gas-phase reaction SiH3Me + HF → SiH3F + CH4 by ωB97M-V//PBE0-D3(BJ) (remark: not checked against measurements; the barrier from the reactants' complex may be much higher) -> ΔH‡ (298 K), one step, relative to separated reactants 144.8 kJ/mol, single-step activation free energy from separated reactants at 298 K and 1 bar 185 kJ/mol, single-step activation free energy from separated reactants at 500 K and 1 bar 213 kJ/mol, single-step activation free energy from separated reactants at 700 K and 1 bar 241 kJ/mol
bare Ir(111), C atom (in C14H17Ru; bonded to 3 C and Ru) of reacted Ru(EtCp)2 (split into C14H17Ru (on Ir) and H (on Ir)), coverage 0.98 per nm² by RPBE ΔSCF on r²SCAN+rVV10 geometries (remark: not checked against measurements; other products may be lower) -> core-level C 1s binding-energy shift (relative to C bonded to 3 C and Ru in gaseous Ru(EtCp)2, after adding the adsorbate-free surface's work function) 0.20 eV
Pt3 cluster adsorbed on the bare TiN(111) surface with Ti termination, most stable cluster geometry obtained, surface reaction not included by RPBE (remark: the same calculation in r2SCAN+rVV10 missed its lab check; the slab's magnetism may be an artefact) -> per-atom dissociation energy of the supported cluster into isolated adatoms 0.05 eV, energy required to detach a single atom from the cluster onto the bare surface as an isolated adatom 0.12 eV, energy per atom above the bulk-metal reference -1.39 eV, cluster binding energy per atom with respect to atoms in vacuum (> 0 if bound) 6.22 eV
reaction MoCp(CO)2(NO)* → Mo(cyclo[CCHCHCHCH])(CO)2(NO)* + H* on Mo(110) precovered with 4.6 H per nm², 1.75 nm² of surface per periodic cell by rev-vdW-DF2 (remark: this method missed its lab check on clean surfaces' barriers; the barrier may be too high, as the path starts above the reactants' lowest state) -> activation energy (E_a) relative to the adsorbed reactant state 1.54 eV, E_TS relative to the gas-phase reactant -4.54 eV, transition-state energy relative to that on the clean surface, both referenced to the gas phase -0.41 eV
amorphous Si3N4 with 4.3 NH2 and 4.3 NH per nm², Mo(CO)6 adsorbed on a full inhibitor layer of trichloro(propyl)silane (bound by Si(nPr)Cl3 + H* → SiC3H7Cl2* + HCl; 2.6 per nm²), less one molecule per cell,, 1.16 nm² cell by rev-vdW-DF2//r²SCAN+rVV10 (remark: not checked against measurements; one patch of a glass that a learned potential made; the slab has a lower form) -> non-dissociative adsorption energy (negative if bound) -0.44 eV
clean (110) surface of tungsten, reaction Hf(NMe2)4 → C8H23HfN4* + H* (by C-H scission; Hf(NMe2)4 = tetrakis(dimethylamido)hafnium) at a full inhibitor layer of butylamine (bound by BuNH2 → C4H10N* + ½ H2; 6.1 per nm²), less one molecule per cell,, cell footprint 1.48 nm² by r²SCAN+rVV10 (remark: not checked against measurements; from a constrained structure, not a true saddle) -> E_TS − E(separated reactants) 4.27 eV, activation barrier from the adsorbed state 4.90 eV, ΔE_TS, inhibited minus uninhibited surface, each at its best site 7.89 eV
InGaZnO4 (space group P2/m), vacancy of Zn, Ga and Zn ordered in rows, charge -2, atom: O with 2 Ga at 1.83 to 1.96 Å and 1 Zn at 1.91 Å, 2.1 Å from the defect by HSE06 ΔSCF on r²SCAN geometries (remark: such values missed their lab check) -> O 1s binding energy shift with respect to the corresponding site in the pristine bulk -1.37 eV, O 1s core-level shift with respect to the site-averaged pristine bulk value -1.30 eV
a-In–Ga–Zn–O with cation ratio In:Ga:Zn = 2:1:2, O atom (neighbours Zn at 1.89 Å (which has 4 O), Zn at 1.94 Å (4 O), In at 2.08 Å (5 O)), defect-free quenched configuration #1, spectral broadening 1 eV, measured ZnO peak used as the energy calibration standard by r²SCAN with half a core hole (remark: such values missed their lab check; a learned potential made the glass) -> onset energy of the oxygen K-edge NEXAFS spectrum at the 0.25 Mb level 531.17 eV, centroid energy of the O K-edge absorption spectrum between 528 and 548 eV 538.44 eV, energy of the 1st of 2 peaks in the oxygen K-edge X-ray absorption spectrum 534.6 eV, E_peak (O K-edge XAS, 2nd of 2 peaks) 537.2 eV